Computed values

NiRh₂IrAl₄ (#166)
functional: r²SCAN
bulk over shear modulus: 2.21

Ca8Zn2Al (Immm)
functional: r²SCAN
bulk over shear modulus: 1.86

CoP₂O₇ (#4)
functional: r2SCAN+U
bulk over shear modulus: 1.57
longitudinal sound speed: 6.72 km/s
transverse sound speed: 3.94 km/s
mean sound speed: 4.37 km/s
Debye temperature: 576 K
minimum lattice thermal conductivity: 1.6 W/(m K)

PtAuSbO6 (C2/c)
functional: r²SCAN
bulk over shear modulus: 2.10
longitudinal sound speed: 4.69 km/s
transverse sound speed: 2.53 km/s
mean sound speed: 2.83 km/s
Debye temperature: 363 K
minimum lattice thermal conductivity: 1.0 W/(m K)

FeAl₂Si₂ (#12)
functional: r²SCAN
remark: metallic, and in good metals electrons carry most of the heat
bulk over shear modulus: 1.64
longitudinal sound speed: 7.95 km/s
transverse sound speed: 4.60 km/s
mean sound speed: 5.11 km/s
Debye temperature: 632 K
minimum lattice thermal conductivity: 1.6 W/(m K)

La₆IrSe₅ (#12)
functional: r2SCAN+rVV10
bulk over shear modulus: 1.95

Fe6Co (R-3)
functional: r²SCAN
bulk over shear modulus: 3.02

Sr₂Ag₇Ga (#115)
functional: r²SCAN
bulk over shear modulus: 8.04
transverse sound speed: 0.99 km/s
Debye temperature: 118 K